DFT results

a-Si₃N₄ with an areal density of 4.3 per nm² for NH₂ and 4.3 per nm² for NH, reaction [C4H10N]H* + HfCp(NMe2)3 → [C4H10N]Hf(C5H5)(NMe2)2* + HNMe2 (HfCp(NMe2)3 = (cyclopentadienyl)tris(dimethylamido)hafnium) at a full inhibitor layer of butylamine (bound by BuNH2 → C4H11N*; 1.7 per nm²), 1.16 nm² periodic slab model
functional: r²SCAN+rVV10
remark: not checked against measurements; a product has no bond to the surface, and might desorb; its edge-sharing tetrahedra may be unusually reactive; one patch of a glass that a learned potential made; other bonds change too; the slab has a lower form
reaction energy to the adsorbed products, relative to the separated reactants: -0.72 eV
reaction energy between isolated reactants and isolated products: -0.30 eV

bare Co(0001), ordered monolayer of the alkyne C14H26 (R-C≡CH → RCC* + ½ H2, R = dodecyl), 5.44 molecules per nm², 2 per cell
functional: r²SCAN+rVV10 on rev-vdW-DF2 geometries
remark: not checked against measurements; uncertain by about 0.2 μB
spin moment change Δms of the FM slab on coating: -0.5 μB per molecule

fourth transition state in the aqueous cleavage of the Ge-O bond of GeF3-OSiH3 (a cluster model of SiGe's oxide) by H3PO4, 3 further explicit waters, etchant at 1 mol/L, associative path; at this point: H transfer
functional: ωB97M-V/SMD//B3LYP-D4
Wiberg bond index of the Ge–O bond to the leaving group: 0.40
IAO charge on the central Ge atom: 1.83 e
intrinsic atomic orbital (IAO) charge of the departing oxygen: -0.81 e

oxygen vacancy with incorporated hydrogen near the interface between amorphous Al₂O₃ and the amorphous In₃GaZn₂O₈ beneath it, d_int = 0.4 Å (in a-Al₂O₃, from interface #2)
functional: HISS
remark: one site in one model; a nearby site is lower; a lower state of another sort isn't counted; includes a wider rearrangement of the stack; a lower structure may be missing; not checked against measurements
dissociation energy for release of a free H atom, EF = E_CBM of a-In₃GaZn₂O₈: 2.79 eV